DFT results

scalar-relativistic LDA run on Sr–Ir pair (neutral atoms, isolated), vs. Ecm, classical scattering on the repulsive part of V(r), lowest state found (remark: not checked against measurements) finished: diffusion cross section at 100 eV = 4.83 Å², diffusion cross section at 300 eV = 3.25 Å², diffusion cross section at 1000 eV = 1.90 Å², diffusion cross section at 3000 eV = 1.05 Å²
scalar-relativistic PBE0 run on Ru–Au pair (neutral atoms, isolated), vs. Ecm, classical scattering on the repulsive part of V(r), lowest state found (remark: not checked against measurements) finished: diffusion cross section at 100 eV = 5.21 Å², diffusion cross section at 300 eV = 3.44 Å², diffusion cross section at 1000 eV = 2.04 Å², diffusion cross section at 3000 eV = 1.15 Å²
scalar-relativistic CCSD(T) run on Ne–I pair (neutral atoms, isolated), vs. Ecm, classical scattering on the repulsive part of V(r), lowest state found (remark: not checked against measurements) finished: diffusion cross section at 100 eV = 3.50 Å², diffusion cross section at 300 eV = 2.13 Å², diffusion cross section at 1000 eV = 1.05 Å², diffusion cross section at 3000 eV = 0.489 Å²
scalar-relativistic LDA run on Bi + Bi system (two neutral atoms in free space), vs. Ecm, classical scattering on the repulsive part of V(r), lowest state found (remark: not checked against measurements) finished: diffusion cross section at 100 eV = 6.48 Å², diffusion cross section at 300 eV = 4.35 Å², diffusion cross section at 1000 eV = 2.60 Å², diffusion cross section at 3000 eV = 1.49 Å²
scalar-relativistic r²SCAN run on V–Pb pair (neutral atoms, isolated), vs. Ecm, classical scattering on the repulsive part of V(r), lowest state found (remark: not checked against measurements) finished: diffusion cross section at 100 eV = 4.92 Å², diffusion cross section at 300 eV = 3.02 Å², diffusion cross section at 1000 eV = 1.64 Å², diffusion cross section at 3000 eV = 0.882 Å²
scalar-relativistic CCSD(T) run on B–Mg pair (neutral atoms, isolated), vs. Ecm, classical scattering on the repulsive part of V(r), lowest state found (remark: not checked against measurements) finished: diffusion cross section at 100 eV = 1.59 Å², diffusion cross section at 300 eV = 0.771 Å², diffusion cross section at 1000 eV = 0.298 Å², diffusion cross section at 3000 eV = 0.0964 Å²
scalar-relativistic r²SCAN run on C–Sb pair (neutral atoms, isolated), vs. Ecm, classical scattering on the repulsive part of V(r), lowest state found (remark: not checked against measurements) finished: diffusion cross section at 100 eV = 2.87 Å², diffusion cross section at 300 eV = 1.62 Å², diffusion cross section at 1000 eV = 0.775 Å², diffusion cross section at 3000 eV = 0.335 Å²
scalar-relativistic MP2 run on Ca–Ge pair (neutral atoms, isolated), vs. Ecm, classical scattering on the repulsive part of V(r), lowest state found (remark: not checked against measurements) finished: diffusion cross section at 100 eV = 3.80 Å², diffusion cross section at 300 eV = 2.22 Å², diffusion cross section at 1000 eV = 1.09 Å², diffusion cross section at 3000 eV = 0.545 Å²
scalar-relativistic CCSD(T) run on Br–Os pair (neutral atoms, isolated), vs. Ecm, classical scattering on the repulsive part of V(r), lowest state found (remark: not checked against measurements) finished: diffusion cross section at 100 eV = 4.86 Å², diffusion cross section at 300 eV = 3.18 Å², diffusion cross section at 1000 eV = 1.80 Å², diffusion cross section at 3000 eV = 0.997 Å²
scalar-relativistic LDA run on O–Sn pair (neutral atoms, isolated), vs. Ecm, classical scattering on the repulsive part of V(r), lowest state found (remark: not checked against measurements) finished: diffusion cross section at 100 eV = 3.02 Å², diffusion cross section at 300 eV = 1.78 Å², diffusion cross section at 1000 eV = 0.885 Å², diffusion cross section at 3000 eV = 0.403 Å²
scalar-relativistic PBE0 run on Si–I pair (neutral atoms, isolated), vs. Ecm, classical scattering on the repulsive part of V(r), lowest state found (remark: not checked against measurements) finished: diffusion cross section at 100 eV = 4.38 Å², diffusion cross section at 300 eV = 2.52 Å², diffusion cross section at 1000 eV = 1.28 Å², diffusion cross section at 3000 eV = 0.603 Å²
scalar-relativistic PBE0 run on an isolated pair of neutral Rb and I atoms, lowest electronic state found, classical scattering by the repulsive part of the potential, by centre-of-mass energy (remark: not checked against measurements) finished: diffusion cross section at 100 eV = 5.88 Å², diffusion cross section at 300 eV = 3.51 Å², diffusion cross section at 1000 eV = 1.87 Å², diffusion cross section at 3000 eV = 0.982 Å²